Q: What does r2SCAN+rVV10 shifted to the HSE06 gap give for C14H14N2NiO5S2 (P-1)?
A: The refractive index at 589 nm (at 59° from a) is 1.69, the refractive index at 589 nm (at 35° from a) is 1.79 and the refractive index at 589 nm (at 27° from b) is 1.99.

Task: estimate the r2SCAN shifted to the HSE06 gap result for orthorhombic Cu<sub>2</sub>ZnSiTe<sub>2</sub>Se<sub>2</sub> (No. 42).
Answer: refractive index at 589 nm (along a) 2.91, refractive index at 589 nm (along b) 3.33 and refractive index at 589 nm (along c) 3.50

Q: What does r2SCAN shifted to the HSE06 gap give for orthorhombic Yb(CO<sub>3</sub>)(OH) (No. 19)?
A: The refractive index at 589 nm (along a) is 1.75, the refractive index at 589 nm (along b) is 1.71 and the refractive index at 589 nm (along c) is 1.74.

Q: What does r2SCAN+rVV10 shifted to the HSE06 gap give for C12H14Br2CuN2 (P21/c)?
A: The refractive index at 589 nm (nearly perpendicular to the bc plane) is 1.71, the refractive index at 589 nm (at 8° from c) is 1.89 and the refractive index at 589 nm (along b) is 1.89.

Task: estimate the r2SCAN+U shifted to the HSE06 gap result for rhombohedral CaMnF<sub>6</sub> (No. 148).
Answer: refractive index at 589 nm (across c) 1.57 and refractive index at 589 nm (along c) 1.58

Q: What does r2SCAN+rVV10 shifted to the HSE06 gap give for orthorhombic RbGdZnSe<sub>3</sub> (No. 63)?
A: The refractive index at 589 nm (along a) is 2.51, the refractive index at 589 nm (along b) is 2.35 and the refractive index at 589 nm (along c) is 2.51.

Q: What does r2SCAN shifted to the HSE06 gap give for rhombohedral BiCu<sub>3</sub>Se<sub>3</sub> (No. 148)?
A: The refractive index at 589 nm (across c) is 4.77 and the refractive index at 589 nm (along c) is 5.24.

Task: estimate the r2SCAN shifted to the HSE06 gap result for tetragonal Na<sub>5</sub>Pr<sub>4</sub>Si<sub>4</sub>O<sub>16</sub>F (No. 82).
Answer: refractive index at 589 nm (across c) 1.73 and refractive index at 589 nm (along c) 1.72

Task: estimate the r2SCAN shifted to the HSE06 gap result for trigonal LaAgZnAs<sub>2</sub> (No. 156).
Answer: refractive index at 589 nm (across c) 4.66 and refractive index at 589 nm (along c) 4.79

Task: estimate the r2SCAN shifted to the HSE06 gap result for monoclinic Rb<sub>2</sub>Cu<sub>2</sub>Si<sub>8</sub>O<sub>19</sub> (No. 11).
Answer: refractive index at 589 nm (along b) 1.48, refractive index at 589 nm (at 38° from a) 1.53 and refractive index at 589 nm (at 33° from c) 1.53

Q: What does r2SCAN+rVV10 shifted to the HSE06 gap give for triclinic C<sub>18</sub>H<sub>19</sub>NO<sub>2</sub> (No. 2)?
A: The refractive index at 589 nm (at 13° from c) is 1.64, the refractive index at 589 nm (at 21° from a) is 1.86 and the refractive index at 589 nm (at 25° from b) is 1.86.

Task: estimate the r2SCAN+rVV10 shifted to the HSE06 gap result for monoclinic HgZn<sub>2</sub>Te<sub>3</sub> (No. 9).
Answer: refractive index at 589 nm (at 32° from c) 3.33, refractive index at 589 nm (along b) 3.35 and refractive index at 589 nm (at 51° from a) 3.40